Calculated properties

When W3TaSe8 in P-6m2 is calculated with r2SCAN+rVV10, the electronic density of states near the Fermi level (within about 0.4 eV) is 0.203 states/eV per atom.

We ran DFT (LDA) on NbP6O12 in R-3 (+2.4% biaxial strain in the (0001) plane, other dimensions held) and found that its electronic density of states near the Fermi level (within about 0.4 eV) is 0.286 states/eV per atom.

We ran optPBE-vdW on ScTaPd6 in Cmmm and found that its electronic density of states near the Fermi level (within about 0.4 eV) is 0.531 states/eV per atom.

We ran rev-vdW-DF2 on MnMo3Se8 in R-3m and found that its electronic density of states near the Fermi level (within about 0.4 eV) is 0.575 states/eV per atom, its spin polarization near EF is 26.56 % and its maximum spin magnetic moment on a single atom is 2.374 μB.

We ran DFT-PBEsol on V4Al5Ti3Zr4 in I4mm (in the Zr4Ti3Mn5V4 lattice) and found that its electronic density of states near the Fermi level (within about 0.4 eV) is 1.121 states/eV per atom.

When NiCo3Rh in Imm2 is calculated with DFT-HSE06, the electronic density of states near the Fermi level (within about 0.4 eV) is 0.425 states/eV per atom and the maximum spin magnetic moment on a single atom is 2.232 μB.

When PtMnBa2N in P4/mmm (at 4 gigapascals) is calculated with DFT (LDA) (remark: doubtful: the average over energy may be far from the value at the Fermi level itself, and can even change the other way), the electronic density of states near the Fermi level (within about 0.4 eV) is 0.542 states/eV per atom.

When Sn2InAu9 in P-6m2 is calculated with DFT-PBEsol, the electronic density of states near the Fermi level (within about 0.4 eV) is 0.323 states/eV per atom.

We ran HSE12 on TaHfTeSSe2 in Pm (+2.4% (001) biaxial strain, out-of-plane dimension fixed) and found that its electronic density of states near the Fermi level (within about 0.4 eV) is 0.357 states/eV per atom.

We ran DFT-HSE06 on TaNb2Mo8 in C2/m (-1% biaxial strain in the (001) plane) and found that its electronic density of states near the Fermi level (within about 0.4 eV) is 0.398 states/eV per atom, its strain energy is 3.490 meV/atom and its average in-plane stress (σxx + σyy)/2 (tensile > 0) is -3.599 GPa.

We ran DFT-PBEsol on Al6CuNi2Pt3 in Cmmm (-2.25% (001) biaxial strain, out-of-plane dimension fixed) and found that its electronic density of states near the Fermi level (within about 0.4 eV) is 0.346 states/eV per atom, its strain energy is 16.64 meV/atom and its average in-plane stress (σxx + σyy)/2 (tensile > 0) is -9.152 GPa.

We ran DFT-r2SCAN on AuPd2Te6 in P-31c and found that its electronic density of states near the Fermi level (within about 0.4 eV) is 0.500 states/eV per atom and its E_rel (reference: P-31m ordering, 67% unlike pairs) is 3.241 meV/atom.